Calculated properties

## Na1 Zn5 in P6/mmm, No. 191
DFT-r2SCAN results
real dielectric function ε1(633 nm): -17
imaginary permittivity ε″ at 633 nm: 12

## CaCuP in P-6m2
DFT-r2SCAN results
real dielectric function ε1(633 nm): 16
imaginary permittivity ε″ at 633 nm: 6.4

## Ca1 Pd6 Y5 in Immm, No. 71
DFT-r2SCAN results
real dielectric function ε1(633 nm): -8.0
imaginary permittivity ε″ at 633 nm: 9.1

## Li1 Pu1 Rh1 Ru1 in F4̄3m, No. 216
DFT-r2SCAN results
real dielectric function ε1(633 nm): 15
imaginary permittivity ε″ at 633 nm: 31

## La3ThPa2N6 in C2/m
DFT-r2SCAN results
real dielectric function ε1(633 nm): -1.1
imaginary permittivity ε″ at 633 nm: 6.6

## Nb2 Ti1 in C2/m, No. 12
DFT-r2SCAN results
real dielectric function ε1(633 nm): -7.3
imaginary permittivity ε″ at 633 nm: 21

## Ac1 As1 O2 Ti1 in Cmcm, No. 63
DFT-r2SCAN results
real dielectric function ε1(633 nm): 8.2
imaginary permittivity ε″ at 633 nm: 6.3

## Ca2Ir4GaSi3 in P-4m2
DFT-r2SCAN results
real dielectric function ε1(633 nm): -1.5
imaginary permittivity ε″ at 633 nm: 16